r2SCAN ΔSCF on r2SCAN+rVV10 geometries run on hydroxylated bixbyite In2O3(111) substrate with 3.4 × 10¹⁴ bridging OH groups/cm², surface In atom (bonded to 6 O; 1.2 Å below the surface's top heavy atom; one of 10 alike) finished: indium 3d5/2 core-electron binding energy shift (ΔCEBE) from the same level in the substrate = 0.42 eV, In 3d5/2 XPS shift due to initial-state effects, measured from the substrate's own peak = 0.24 eV, final-state relaxation term in BE(In 3d5/2) − BE(substrate In 3d5/2) = 0.18 eV
HSE06 ΔSCF on r2SCAN+rVV10 geometries run on clean amorphous InGaZnO4, surface In atom (bonded to 3 O; 0.9 Å below the adsorbate-free surface's top heavy atom) beside reacted AlMe2Cl (split into CH3AlCl (on O) and CH3 (on O)), coverage 0.86 × 10¹⁴ cm⁻² (remark: its lab check passed, but had no case like this; one small patch, and a learned potential made the glass; other products may be lower) finished: indium 3d5/2 core-electron binding energy shift (ΔCEBE) from the same level in the substrate = 0.55 eV
HSE06 ΔSCF on r2SCAN+rVV10 geometries run on clean InP(110), surface In atom (bonded to 3 P, and to O of the adsorbate; 0.5 Å below the adsorbate-free surface's top heavy atom; one of 2 alike) beside the adsorbed product of the step MoO2Cl2 → MoO2Cl* + Cl*, coverage 0.68 × 10¹⁴ cm⁻² (remark: its lab check passed, but had no case like this; the product may have lower forms) finished: indium 3d5/2 core-electron binding energy shift (ΔCEBE) from the same level in the substrate = 0.07 eV
HSE06 ΔSCF on r2SCAN+rVV10 geometries run on a-SiO2 (4.1 OH/nm²), In atom (bonded to 3 O of the surface) of the adsorbed product of the step O-H* + (O)2InMe* → (O)3In* + CH4 (earlier: InMe3 binds at O-H and loses Me as CH4, then the grafted group loses Me as CH4 to another O-H), coverage 0.69 × 10¹⁴ cm⁻² (remark: not checked against measurements; one small patch, and a learned potential made the glass; the surface is metastable, as it has a lower form; the product may have lower forms) finished: In 3d5/2 binding energy shift relative to In bonded to 3 C in gas-phase trimethylindium = 1.92 eV
r2SCAN ΔSCF on r2SCAN+rVV10 geometries run on Si(100)-(2×1), with one H on each dimer atom, In atom (in C2H6In; bonded to 2 C, and to Si of the surface) of the adsorbed product of the step Si-H* + InMe3 → Si-InMe2* + CH4, coverage 0.85 per nm² (remark: not checked against measurements; the product may have lower forms) finished: In 3d5/2 binding energy shift relative to In bonded to 3 C in gas-phase trimethylindium = -1.22 eV, initial-state part of the In 3d5/2 shift (relative to In bonded to 3 C in gaseous InMe3) = 0.78 eV, final-state (screening) part of the In 3d5/2 shift (relative to In bonded to 3 C in gaseous InMe3) = -2.00 eV